DFT results

## α-cristobalite SiO2(101) with 4.9 single silanols per nm², etch step (*O)SiF3 + HF(g) + MeOH(g) → *OH + CH3OH(g) + SiF4(g) (HF breaking the last Si-O back bond, with MeOH as the proton's relay; once the site has reacted with 2 HF), 1.63 nm² cell
HSE06-D3(BJ)//r2SCAN+rVV10 results
remark: r2SCAN+rVV10 missed its lab check on barriers; the saddle may be that of another motion
forward barrier from the adsorbed state: 0.64 eV
E(TS) − E(separated reactants): -0.55 eV
backward activation energy Ea,b (adsorbed products as reference): 0.56 eV
overall reaction barrier, taken as the greatest climb from any state to a later one on the energy profile including desorption: 1.17 eV

## otherwise Cl-covered Ge(001)-2×1, reaction BCl3(g) → BCl2* + Cl* (dissociative adsorption) at the two atoms of one dimer (bare Ge and bare Ge), 2.56 nm² cell
HSE06-D3(BJ)//r2SCAN+rVV10 with a ωB97M-V cluster correction results
remark: r2SCAN+rVV10 missed its lab check on barriers; a barrierless path may exist
Ea (relative to the adsorbed state): 0.25 eV
apparent activation energy (TS relative to the separated reactants): -0.39 eV
ΔE‡_rev: 0.86 eV
Ea,overall (largest energy increase from any state to a later one): 0.25 eV

## β-Si3N4(0001) with 6.0 NH2 and 6.0 NH per nm², etch step (*N)2(*NH)HfF + HF(g) + H2O(g) → (*N)2HfF2···*NH2 + H2O(g) (HF adding across the Hf-N back bond (to *NH), with H2O as the proton's relay; Hf in place of the reacting Si atom; the site also has a dative bond to *NH), 1.50 nm² cell
HSE06-D3(BJ)//r2SCAN+rVV10 results
remark: r2SCAN+rVV10 missed its lab check on barriers
forward barrier from the adsorbed state: 0.68 eV

## H-Si(110) surface with each top Si atom singly terminated, etch step Cl2(g) → Cl (held as an anion, near the surface but with no covalent bond to it) + Cl (on the site's neighbour Si), with the surface's Si-Si parted, and Si-H formed (the first reaction of Cl2 near the Si-Si chain bond of (*Si)(*SiH)2SiH), 1.25 nm² cell
RPBE//r2SCAN+rVV10 results
remark: r2SCAN+rVV10 missed its lab check on barriers; a lower path may exist; another bond may react more easily; the path was followed in a higher electronic state
forward barrier from the adsorbed state: 0.77 eV
E(TS) − E(separated reactants): 0.81 eV
backward activation energy Ea,b: 0.41 eV
overall activation barrier ΔE‡ (largest uphill difference between any state and a subsequent one): 0.81 eV

## hydrogen-passivated Si0.5Ge0.5(100)-2×1 surface with a single H bonded to every dimer atom, etch step (*Ge)(*Si)(*SiH)Ge(OH) + H2O(g) + H2O(g) → (*Ge)(*Si)Ge(OH)2 + *SiH2 + H2O(g) (H2O breaking the Ge-Si dimer bond, with a second H2O as the proton's relay), at the Ge that starts bonded to O at 1.81, Si at 2.40, Si at 2.48 and Ge at 2.45 Å, whose 2.48 Å bond breaks, 1.22 nm² cell
RPBE//r2SCAN+rVV10 results
remark: r2SCAN+rVV10 missed its lab check on barriers; a higher saddle may lie on the way; a lower path may exist; one random arrangement of the alloy; the saddle covers only part of the step
forward barrier from the adsorbed state: 1.50 eV
E(TS) − E(separated reactants): 1.40 eV
backward activation energy Ea,b (adsorbed products as reference): 1.27 eV

## GaN (10-10) surface, otherwise clean, reaction H2(g) + Cl* → H* + HCl(g) (exchange with a surface group; the molecule's H atom bonds to the surface group's Cl atom, and the rest of the molecule stays on the surface) at a surface Ga atom, a neighbouring N bears H, 1.32 nm² cell
r2SCAN+rVV10 results
remark: not checked against measurements; the products lie above the transition state; the saddle covers only part of the step
Ea (relative to the adsorbed state): 0.64 eV
apparent activation energy (TS relative to the separated reactants): 0.45 eV
energetic span of the reaction path, desorption included (largest rise from any state to a later one): 1.43 eV

## m-ZrO2(-111) carrying 2.3 terminal OH/nm², 2.3 bridging OH/nm² and 2.3 H2O/nm², reaction O-H* + Ti(NMe2)4 → O-Ti(NMe2)3* + HNMe2 (first ligand exchange), 1.33 nm² cell
rev-vdW-DF2//r2SCAN+rVV10 results
remark: r2SCAN+rVV10 missed its lab check on barriers; a barrierless path may exist; a lower path may exist
Ea (relative to the adsorbed state): 0.15 eV
apparent activation energy (TS relative to the separated reactants): -0.67 eV
energy barrier of the reverse surface reaction, from adsorbed products: 0.40 eV
energetic span of the reaction path, desorption included (largest rise from any state to a later one): 0.15 eV

## OH-terminated anatase TiO2(001) with 4.7 terminal OH groups per nm², reaction O-H* + Ti(C5Me5)(OMe)3 → O-Ti(OMe)3* + C5Me5H (first ligand exchange), 1.28 nm² cell
ωB97M-V//r2SCAN+rVV10 results
remark: r2SCAN+rVV10 missed its lab check on barriers; a barrierless path may exist; a lower path may exist
Ea (relative to the adsorbed state): 1.66 eV
apparent activation energy (TS relative to the separated reactants): 0.32 eV
energy barrier of the reverse surface reaction, from adsorbed products: 0.86 eV
energetic span of the reaction path, desorption included (largest rise from any state to a later one): 1.66 eV

## a-Al2O3 with 7.2 OH/nm², reaction O-H* + InMe3 → O-InMe2* + CH4 (first ligand exchange), 1.11 nm² cell
RPBE//r2SCAN+rVV10 results
remark: r2SCAN+rVV10 missed its lab check on barriers; one patch of a glass that a learned potential made
Ea (relative to the adsorbed state): 0.58 eV
apparent activation energy (TS relative to the separated reactants): 0.43 eV
energy barrier of the reverse surface reaction, from adsorbed products: 1.60 eV